We ran r2SCAN shifted to the HSE06 gap on Cs2OsF6 (I4/mmm) and found that its refractive index at long wavelengths is 1.53, its electronic permittivity is 2.34, its refractive index at 589 nm is 1.54, its birefringence at long wavelengths is 0.011, its birefringence at 589 nm is 0.012 and its onset of direct absorption at 1 per μm is 3.79 eV.

We ran r2SCAN+rVV10 shifted to the HSE06 gap on TlUBr6 (Cc) and found that its refractive index at long wavelengths is 1.97, its electronic permittivity is 3.90, its refractive index at 589 nm is 2.06, its birefringence at long wavelengths is 0.030, its birefringence at 589 nm is 0.037 and its Abbe number is 13.

We ran r2SCAN shifted to the HSE06 gap on fluorite-type RaF2 and found that its refractive index at long wavelengths is 1.52, its electronic permittivity is 2.32, its refractive index at 589 nm is 1.53, its Abbe number is 91, its onset of direct absorption at 1 per μm is 8.09 eV and its calculated onset above band gap is 0.19 eV.

When K2Cu2PaTe4 (C2/m) is calculated with r2SCAN+rVV10 shifted to the HSE06 gap, the refractive index at long wavelengths is 2.72, the electronic permittivity is 7.42, the refractive index at 589 nm is 3.15, the birefringence at long wavelengths is 0.277, the birefringence at 589 nm is 0.641 and the onset of direct absorption at 1 per μm is 1.76 eV.

We ran r2SCAN shifted to the HSE06 gap on AgBF4 (Cmcm) and found that its refractive index at long wavelengths is 1.44, its electronic permittivity is 2.06, its refractive index at 589 nm is 1.44, its birefringence at long wavelengths is 0.011, its birefringence at 589 nm is 0.011 and its Abbe number is 95.

We ran r2SCAN shifted to the HSE06 gap with spin–orbit coupling on Rb2HgPo (Fm-3m) and found that its refractive index at long wavelengths is 2.73, its electronic permittivity is 7.48, its refractive index at 589 nm is 3.65, its onset of direct absorption at 1 per μm is 1.66 eV, its calculated onset above band gap is 0.00 eV and its onset of direct absorption at 10 per μm is 1.84 eV.

When Cs2K3IrO6 (C2/m) is calculated with r2SCAN shifted to the HSE06 gap, the refractive index at long wavelengths is 2.43, the electronic permittivity is 5.90, the refractive index at 589 nm is 2.14, the birefringence at long wavelengths is 0.469, the birefringence at 589 nm is 0.824 and the onset of direct absorption at 1 per μm is 1.34 eV.

When LaPuO2Br2 (P4mm) is calculated with r2SCAN+rVV10 shifted to the HSE06 gap, the refractive index at long wavelengths is 2.04, the electronic permittivity is 4.17, the refractive index at 589 nm is 2.09, the birefringence at long wavelengths is 0.071, the birefringence at 589 nm is 0.094 and the onset of direct absorption at 1 per μm is 2.71 eV.

We ran r2SCAN+rVV10 shifted to the HSE06 gap on C16H22F4I2N2 (P-1) and found that its refractive index at long wavelengths is 1.76, its electronic permittivity is 3.10, its refractive index at 589 nm is 1.80, its birefringence at long wavelengths is 0.346, its birefringence at 589 nm is 0.398 and its Abbe number is 26.

We ran r2SCAN+rVV10 shifted to the HSE06 gap on C6H8MnO4S2 (P21212) and found that its refractive index at long wavelengths is 1.74, its electronic permittivity is 3.02, its refractive index at 589 nm is 1.76, its birefringence at long wavelengths is 0.110, its birefringence at 589 nm is 0.116 and its Abbe number is 49.

We ran r2SCAN+rVV10 shifted to the HSE06 gap on K2CeCuCl8 (P-1) and found that its refractive index at long wavelengths is 1.81, its electronic permittivity is 3.28, its refractive index at 589 nm is 1.91, its birefringence at long wavelengths is 0.140, its birefringence at 589 nm is 0.212 and its onset of direct absorption at 1 per μm is 2.63 eV.

When elpasolite Rb2KFeF6 is calculated with r2SCAN+U shifted to the HSE06 gap, the refractive index at long wavelengths is 1.45, the electronic permittivity is 2.11, the refractive index at 589 nm is 1.46, the Abbe number is 69, the onset of direct absorption at 1 per μm is 6.74 eV and the calculated onset above band gap is 1.44 eV.

We ran r2SCAN+U shifted to the HSE06 gap on Cr2TiO4 (I41/amd) and found that its refractive index at long wavelengths is 2.16, its electronic permittivity is 4.67, its refractive index at 589 nm is 2.26, its birefringence at long wavelengths is 0.055, its birefringence at 589 nm is 0.041 and its Abbe number is 15.

We ran r2SCAN shifted to the HSE06 gap on LaMg2VN4 (Pmn21) and found that its refractive index at long wavelengths is 2.43, its electronic permittivity is 5.91, its refractive index at 589 nm is 2.56, its birefringence at long wavelengths is 0.086, its birefringence at 589 nm is 0.105 and its Abbe number is 14.

We ran r2SCAN+rVV10 shifted to the HSE06 gap on AuICl6 (P-1) and found that its refractive index at long wavelengths is 2.38, its electronic permittivity is 5.66, its refractive index at 589 nm is 2.92, its birefringence at long wavelengths is 0.538, its birefringence at 589 nm is 1.184 and its onset of direct absorption at 1 per μm is 1.88 eV.

We ran r2SCAN shifted to the HSE06 gap on RbGe3NbO9 (P-6c2) and found that its refractive index at long wavelengths is 1.74, its electronic permittivity is 3.04, its refractive index at 589 nm is 1.78, its birefringence at long wavelengths is 0.038, its birefringence at 589 nm is 0.045 and its Abbe number is 35.

When Na2LiTiCl6 (P1) is calculated with r2SCAN+U shifted to the HSE06 gap, the refractive index at long wavelengths is 1.73, the electronic permittivity is 3.01, the refractive index at 589 nm is 1.77, the birefringence at long wavelengths is 0.020, the birefringence at 589 nm is 0.025 and the Abbe number is 24.

When Na2InCrO4 (P2/m) is calculated with r2SCAN+U shifted to the HSE06 gap, the refractive index at long wavelengths is 1.90, the electronic permittivity is 3.61, the refractive index at 589 nm is 1.94, the birefringence at long wavelengths is 0.116, the birefringence at 589 nm is 0.129 and the Abbe number is 31.

We ran r2SCAN+rVV10 shifted to the HSE06 gap on LiHgOCl (Pmma) and found that its refractive index at long wavelengths is 1.96, its electronic permittivity is 3.84, its refractive index at 589 nm is 2.01, its birefringence at long wavelengths is 0.175, its birefringence at 589 nm is 0.194 and its Abbe number is 24.

When MgAsS2Br (C2/m) is calculated with r2SCAN+rVV10 shifted to the HSE06 gap, the refractive index at long wavelengths is 2.62, the electronic permittivity is 6.89, the refractive index at 589 nm is 2.95, the birefringence at long wavelengths is 0.467, the birefringence at 589 nm is 0.729 and the onset of direct absorption at 1 per μm is 2.18 eV.

We ran r2SCAN+rVV10 shifted to the HSE06 gap on CsCuAuBr6 (P1) and found that its refractive index at long wavelengths is 2.18, its electronic permittivity is 4.77, its refractive index at 589 nm is 2.78, its birefringence at long wavelengths is 0.617, its birefringence at 589 nm is 1.423 and its onset of direct absorption at 1 per μm is 2.00 eV.

We ran r2SCAN+rVV10 shifted to the HSE06 gap on YInSe3 (P3m1) and found that its refractive index at long wavelengths is 2.62, its electronic permittivity is 6.87, its refractive index at 589 nm is 2.87, its birefringence at long wavelengths is 0.098, its birefringence at 589 nm is 0.156 and its onset of direct absorption at 1 per μm is 1.61 eV.

We ran r2SCAN+rVV10 shifted to the HSE06 gap on WMoTe2Se2 (P-6m2) and found that its refractive index at long wavelengths is 3.81, its electronic permittivity is 14.5, its refractive index at 589 nm is 4.49, its birefringence at long wavelengths is 0.778, its birefringence at 589 nm is 1.016 and its onset of direct absorption at 1 per μm is 1.47 eV.

When NpHCl2 (P63/mmc) is calculated with r2SCAN+rVV10 shifted to the HSE06 gap, the refractive index at long wavelengths is 1.97, the electronic permittivity is 3.89, the refractive index at 589 nm is 2.02, the birefringence at long wavelengths is 0.141, the birefringence at 589 nm is 0.168 and the Abbe number is 24.

When La2HgOsO8 (C2/m) is calculated with r2SCAN shifted to the HSE06 gap, the refractive index at long wavelengths is 2.59, the electronic permittivity is 6.71, the refractive index at 589 nm is 3.17, the birefringence at long wavelengths is 0.261, the birefringence at 589 nm is 0.434 and the onset of direct absorption at 1 per μm is 2.21 eV.

When MgAm2(BO3)2 (C2/m) is calculated with r2SCAN shifted to the HSE06 gap, the refractive index at long wavelengths is 2.18, the electronic permittivity is 4.74, the refractive index at 589 nm is 2.53, the birefringence at long wavelengths is 0.176, the birefringence at 589 nm is 0.384 and the onset of direct absorption at 1 per μm is 1.78 eV.

We ran r2SCAN+rVV10 shifted to the HSE06 gap on KCu2TcBr8 (P-1) and found that its refractive index at long wavelengths is 2.49, its electronic permittivity is 6.22, its refractive index at 589 nm is 2.16, its birefringence at long wavelengths is 0.419, its birefringence at 589 nm is 0.722 and its onset of direct absorption at 1 per μm is 0.91 eV.

We ran r2SCAN+rVV10 shifted to the HSE06 gap on C12H9Cl4NO (P-1) and found that its refractive index at long wavelengths is 1.81, its electronic permittivity is 3.28, its refractive index at 589 nm is 1.86, its birefringence at long wavelengths is 0.180, its birefringence at 589 nm is 0.202 and its Abbe number is 22.

When Rb3K2PuO6 (C2/m) is calculated with r2SCAN shifted to the HSE06 gap, the refractive index at long wavelengths is 1.87, the electronic permittivity is 3.50, the refractive index at 589 nm is 1.94, the birefringence at long wavelengths is 0.020, the birefringence at 589 nm is 0.024 and the Abbe number is 14.

We ran r2SCAN+U shifted to the HSE06 gap on Sr3MnTiO7 (I4mm) and found that its refractive index at long wavelengths is 2.24, its electronic permittivity is 5.00, its refractive index at 589 nm is 2.41, its birefringence at long wavelengths is 0.015, its birefringence at 589 nm is 0.113 and its onset of direct absorption at 1 per μm is 2.35 eV.

When NaAg3Br4 (I-42m) is calculated with r2SCAN+rVV10 shifted to the HSE06 gap, the refractive index at long wavelengths is 1.85, the electronic permittivity is 3.42, the refractive index at 589 nm is 1.91, the birefringence at long wavelengths is 0.005, the birefringence at 589 nm is 0.005 and the Abbe number is 16.

We ran r2SCAN+rVV10 shifted to the HSE06 gap on C11H18CdO10 (P-1) and found that its refractive index at long wavelengths is 1.66, its electronic permittivity is 2.74, its refractive index at 589 nm is 1.68, its birefringence at long wavelengths is 0.230, its birefringence at 589 nm is 0.253 and its Abbe number is 33.